DFT results

PBE0-D3(BJ)/SMD//B3LYP-D4 with no outer waters predicts that the aqueous equilibrium [RuF4(H2O)2] + F⁻ ⇌ [RuF5(H2O)]⁻ + H2O (remark: the same calculation in ωB97M-V/SMD missed its lab check; the method's mean absolute error on like measurements is 8.8 log units) has a log10 of the binding constant at 25 °C of 16.4.
LC-ωPBE-D3(BJ)/SMD//B3LYP-D4 with no outer waters predicts that the aqueous-phase ligand exchange [Ni(H₂O)₆]²⁺ + C₂H₃O₂⁻ → [Ni(C₂H₃O₂)(H₂O)₅]⁺ + H₂O (ligand, in any protonation state: acetate) (remark: the same calculation in ωB97M-V/SMD missed its lab check; the method's mean absolute error on like measurements is 8.8 log units) has a log10 of the binding constant at 25 °C of 7.8.
ωB97M-V/C-PCM//B3LYP-D4 with no outer waters predicts that CHN₄⁻ binding to [Cu(H₂O)₄]⁺ in water to give [Cu(CHN₄)(H₂O)₂] with release of 2 H₂O (ligand, in any protonation state: tetrazolate) (remark: the same calculation in ωB97M-V/SMD missed its lab check; a structure keeps a stray imaginary mode) has a log10 of the binding constant at 25 °C of 8.3.
ωB97M-V/C-PCM//B3LYP-D4 with no outer waters gives the aqueous equilibrium [Ru(H2O)6]³⁺ + C2H4O7P2⁴⁻ ⇌ [Ru(C2H5O7P2)(OH)(H2O)3]⁻ + 2 H2O (ligand, in any protonation state: 1-hydroxyethane-1,1-diphosphonate) (remark: the same calculation in ωB97M-V/SMD missed its lab check) a log10 of the binding constant at 25 °C of 84.8.
ωB97M-V/SMD//B3LYP-D4 with 12 explicit outer waters gives the solution-phase equilibrium C₄H₄O₆²⁻ + [Ca(H₂O)₈]²⁺ ⇌ [Ca(C₄H₄O₆)(H₂O)₅]⁰ + 3 H₂O (solvent: water) (ligand, in any protonation state: L-tartrate) (remark: this method missed its lab check; the method's mean absolute error on like measurements is 1.8 log units) a log10 of the binding constant at 25 °C of 6.5 and a standard Gibbs energy of reaction at 25 °C of -37.1 kJ/mol.
ωB97M-V/SMD//B3LYP-D4 with no outer waters predicts that the aqueous equilibrium [InF2(H2O)4]⁺ + F⁻ ⇌ [InF3(H2O)4] (remark: this method missed its lab check; the method's mean absolute error on like measurements is 8.1 log units; a structure keeps a stray imaginary mode) has a log10 of the binding constant at 25 °C of 13.4 and a standard Gibbs energy of reaction at 25 °C of -76.5 kJ/mol.
PBE0-D3(BJ)/SMD//B3LYP-D4 with no outer waters predicts that [Co(C₂H₃N₃)(H₂O)₅]²⁺ + C₂H₃N₃ ⇌ [Co(C₂H₃N₃)₂(H₂O)₄]²⁺ + H₂O in water (ligand, in any protonation state: 1,2,4-triazole) (remark: the same calculation in ωB97M-V/SMD missed its lab check; the method's mean absolute error on like measurements is 8.8 log units) has a log10 of the binding constant at 25 °C of -0.1.
PBE0-D3(BJ)/SMD//B3LYP-D4 with 12 explicit outer waters gives the aqueous equilibrium [Cu(H2O)6]²⁺ + P2O7⁴⁻ ⇌ [Cu(P2O7)(H2O)3]²⁻ + 3 H2O (ligand, in any protonation state: pyrophosphate) (remark: the same calculation in ωB97M-V/SMD missed its lab check; the method's mean absolute error on like measurements is 2.2 log units) a log10 of the binding constant at 25 °C of 17.4.
ωB97M-V/C-PCM//B3LYP-D4 with no outer waters predicts that [Mn(NH₃)₂(H₂O)₄]²⁺ + NH₃ ⇌ [Mn(NH₃)₃(H₂O)₃]²⁺ + H₂O in water (remark: the same calculation in ωB97M-V/SMD missed its lab check) has a log10 of the binding constant at 25 °C of 2.1.
ωB97M-V/SMD//B3LYP-D4 with 12 explicit outer waters predicts that the aqueous equilibrium [Bi(H2O)8]³⁺ + H2PO4⁻ ⇌ [Bi(H2PO4)(H2O)7]²⁺ + H2O (ligand, in any protonation state: phosphate) (remark: this method missed its lab check; the method's mean absolute error on like measurements is 1.8 log units) has a log10 of the binding constant at 25 °C of 2.8 and a standard Gibbs energy of reaction at 25 °C of -15.9 kJ/mol.
LC-ωPBE-D3(BJ)/SMD//B3LYP-D4 with no outer waters gives the aqueous equilibrium [Cu(H2O)6]²⁺ + P2O7⁴⁻ ⇌ [Cu(P2O7)(H2O)4]²⁻ + 2 H2O (ligand, in any protonation state: pyrophosphate) (remark: the same calculation in ωB97M-V/SMD missed its lab check; the method's mean absolute error on like measurements is 8.8 log units) a log10 of the binding constant at 25 °C of 33.2.
ωB97M-V/C-PCM//B3LYP-D4 with no outer waters predicts that the aqueous equilibrium [Mg(H2O)6]²⁺ + C2H4O7P2⁴⁻ ⇌ [Mg(C2H4O7P2)(H2O)4]²⁻ + 2 H2O (ligand, in any protonation state: 1-hydroxyethane-1,1-diphosphonate) (remark: the same calculation in ωB97M-V/SMD missed its lab check) has a log10 of the binding constant at 25 °C of 39.7.
LC-ωPBE-D3(BJ)/SMD//B3LYP-D4 with no outer waters predicts that [Cu(C₂H₇NO)(H₂O)₂]⁺(aq) + C₂H₇NO(aq) ⇌ [Cu(C₂H₇NO)₂]⁺(aq) + 2 H₂O (ligand, in any protonation state: ethanolamine) (remark: the same calculation in ωB97M-V/SMD missed its lab check; the method's mean absolute error on like measurements is 8.8 log units) has a log10 of the binding constant at 25 °C of 9.6.
r²SCAN-D4/SMD//B3LYP-D4 with 12 explicit outer waters predicts that C₅H₈NO₂⁻ binding to [Cu(H₂O)₄]⁺ in water to give [Cu(C₅H₈NO₂)(H₂O)] with release of 3 H₂O (ligand, in any protonation state: L-prolinate) (remark: the same calculation in ωB97M-V/SMD missed its lab check; the method's mean absolute error on like measurements is 1.9 log units) has a log10 of the binding constant at 25 °C of 6.6.
LC-ωPBE-D3(BJ)/SMD//B3LYP-D4 with no outer waters gives the complexation reaction [Cd(H₂O)₇]²⁺ + F⁻ → [CdF(H₂O)₅]⁺ + 2 H₂O in water (remark: the same calculation in ωB97M-V/SMD missed its lab check; the method's mean absolute error on like measurements is 8.8 log units) a log10 of the binding constant at 25 °C of 13.4.
ωB97M-V/SMD//B3LYP-D4 with no outer waters predicts that the aqueous equilibrium [MoCl5(H2O)] + Cl⁻ ⇌ [MoCl6]⁻ + H2O (remark: this method missed its lab check; the method's mean absolute error on like measurements is 8.1 log units) has a log10 of the binding constant at 25 °C of 10.4 and a standard Gibbs energy of reaction at 25 °C of -59.6 kJ/mol.
PBE0-D3(BJ)/SMD//B3LYP-D4 with no outer waters predicts that the aqueous equilibrium [In(H2O)6]³⁺ + H3SiO4⁻ ⇌ [In(H3SiO4)(H2O)5]²⁺ + H2O (ligand, in any protonation state: silicate) (remark: the same calculation in ωB97M-V/SMD missed its lab check; the method's mean absolute error on like measurements is 8.8 log units) has a log10 of the binding constant at 25 °C of 18.0.
PBE0-D3(BJ)/SMD//B3LYP-D4 with no outer waters gives CH₃S⁻ binding to [Cu(H₂O)₄]⁺ in water to give [Cu(CH₃S)(H₂O)₂] with release of 2 H₂O (ligand, in any protonation state: methanethiolate) (remark: the same calculation in ωB97M-V/SMD missed its lab check; the method's mean absolute error on like measurements is 8.8 log units) a log10 of the binding constant at 25 °C of 22.3.
PBE0-D3(BJ)/SMD//B3LYP-D4 with no outer waters predicts that the aqueous equilibrium [Cu(C2H3N3)(OH)] + C2H2N3⁻ ⇌ [Cu(C2H2N3)2]⁻ + H2O (ligand, in any protonation state: 1,2,4-triazole) (remark: the same calculation in ωB97M-V/SMD missed its lab check; the method's mean absolute error on like measurements is 8.8 log units) has a log10 of the binding constant at 25 °C of 11.3.
r²SCAN-D4/SMD//B3LYP-D4 with no outer waters gives the complexation equilibrium [Ni(H₂O)₆]²⁺(aq) + C₆H₆NO₆³⁻(aq) ⇌ [Ni(C₆H₆NO₆)(H₂O)₂]⁻(aq) + 4 H₂O (ligand, in any protonation state: nitrilotriacetate) (remark: the same calculation in ωB97M-V/SMD missed its lab check; the method's mean absolute error on like measurements is 8.8 log units) a log10 of the binding constant at 25 °C of 32.7.
r²SCAN-D4/SMD//B3LYP-D4 with no outer waters predicts that the displacement of H₂O from [In(H₂O)₆]³⁺ by C₇H₆N₂ to form [In(C₇H₆N₂)(H₂O)₅]³⁺ in aqueous solution (ligand, in any protonation state: benzimidazole) (remark: the same calculation in ωB97M-V/SMD missed its lab check; the method's mean absolute error on like measurements is 8.8 log units) has a log10 of the binding constant at 25 °C of 4.5.
ωB97M-V/SMD//B3LYP-D4 with no outer waters gives the aqueous equilibrium [Cu(H2O)4]⁺ + Br⁻ ⇌ [CuBr(H2O)3] + H2O (remark: this method missed its lab check; the method's mean absolute error on like measurements is 8.1 log units) a log10 of the binding constant at 25 °C of 9.8 and a standard Gibbs energy of reaction at 25 °C of -55.8 kJ/mol.
ωB97M-V/C-PCM//B3LYP-D4 with no outer waters predicts that aqueous complex formation ([Co(H₂O)₆]^2+ + C₃H₆NO₃^- = [Co(C₃H₆NO₃)(H₂O)₄]^+ + 2 H₂O) (ligand, in any protonation state: L-serinate) (remark: the same calculation in ωB97M-V/SMD missed its lab check) has a log10 of the binding constant at 25 °C of 17.1.
ωB97M-V/SMD//B3LYP-D4 with no outer waters predicts that the formation of [GaCl(H₂O)₅]²⁺ from [Ga(H₂O)₆]³⁺ and Cl⁻ in aqueous solution with release of H₂O (remark: this method missed its lab check; the method's mean absolute error on like measurements is 8.1 log units) has a log10 of the binding constant at 25 °C of 11.7 and a standard Gibbs energy of reaction at 25 °C of -66.5 kJ/mol.
ωB97M-V/SMD//B3LYP-D4 with no outer waters gives the aqueous equilibrium [Ce(H2O)8]³⁺ + C5H7O2⁻ ⇌ [Ce(C5H7O2)(H2O)7]²⁺ + H2O (ligand, in any protonation state: acetylacetonate) (remark: this method missed its lab check; the method's mean absolute error on like measurements is 8.1 log units) a log10 of the binding constant at 25 °C of 14.3 and a standard Gibbs energy of reaction at 25 °C of -81.7 kJ/mol.
ωB97M-V/SMD//B3LYP-D4 with no outer waters predicts that the aqueous equilibrium [Fe(H3SiO4)(H2O)5]²⁺ + H3SiO4⁻ ⇌ [Fe(H3SiO4)2(H2O)4]⁺ + H2O (ligand, in any protonation state: silicate) (remark: this method missed its lab check; the method's mean absolute error on like measurements is 8.1 log units) has a log10 of the binding constant at 25 °C of 17.1 and a standard Gibbs energy of reaction at 25 °C of -97.4 kJ/mol.
PBE0-D3(BJ)/SMD//B3LYP-D4 with no outer waters predicts that the aqueous equilibrium [Pb(H2O)6]²⁺ + C3H3N2⁻ ⇌ [Pb(C3H4N2)(OH)(H2O)2]⁺ + 3 H2O (ligand, in any protonation state: pyrazole) (remark: the same calculation in ωB97M-V/SMD missed its lab check; the method's mean absolute error on like measurements is 8.8 log units) has a log10 of the binding constant at 25 °C of 16.8.
PBE0-D3(BJ)/SMD//B3LYP-D4 with 12 explicit outer waters predicts that the solution-phase equilibrium S₂O₃²⁻ + [Cu(H₂O)₆]²⁺ ⇌ [Cu(S₂O₃)(H₂O)₃]⁰ + 3 H₂O (solvent: water) (ligand, in any protonation state: thiosulfate) (remark: the same calculation in ωB97M-V/SMD missed its lab check; the method's mean absolute error on like measurements is 2.2 log units) has a log10 of the binding constant at 25 °C of 12.6.
PBE0-D3(BJ)/SMD//B3LYP-D4 with 12 explicit outer waters gives the aqueous-phase ligand exchange [Ga(C₂H₃O₂)(H₂O)₅]²⁺ + C₂H₃O₂⁻ → [Ga(C₂H₃O₂)₂(H₂O)₄]⁺ + H₂O (ligand, in any protonation state: acetate) (remark: the same calculation in ωB97M-V/SMD missed its lab check; the method's mean absolute error on like measurements is 2.2 log units; a structure keeps a stray imaginary mode) a log10 of the binding constant at 25 °C of 2.8.
LC-ωPBE-D3(BJ)/SMD//B3LYP-D4 with no outer waters gives [Y(H₂O)₈]3+ + HO₂- = [Y(HO₂)(H₂O)₆]2+ + 2 H₂O (aqueous) (ligand, in any protonation state: peroxide) (remark: the same calculation in ωB97M-V/SMD missed its lab check; the method's mean absolute error on like measurements is 8.8 log units) a log10 of the binding constant at 25 °C of 14.1.
DLPNO-CCSD(T)/CBS//B3LYP-D4 plus ωB97M-V/SMD solvation with no outer waters predicts that the complexation equilibrium Au(H₂O)₂⁺ + C₂H₈N₂ = Au(C₂H₉N₂)(OH)⁺ + H₂O in aqueous medium (ligand, in any protonation state: ethylenediamine) (remark: the same calculation in ωB97M-V/SMD missed its lab check; the method's mean absolute error on like measurements is 9.5 log units) has a log10 of the binding constant at 25 °C of 19.7.
PBE0-D3(BJ)/SMD//B3LYP-D4 with 12 explicit outer waters predicts that the aqueous-phase ligand exchange [Ni(H₂O)₆]²⁺ + CHO₂⁻ → [Ni(CHO₂)(H₂O)₅]⁺ + H₂O (ligand, in any protonation state: formate) (remark: the same calculation in ωB97M-V/SMD missed its lab check; the method's mean absolute error on like measurements is 2.2 log units) has a log10 of the binding constant at 25 °C of 5.6.